According to r2SCAN, orthorhombic LaRu2C2 in Fddd, orthorhombic has a formation energy of -0.20 eV/atom.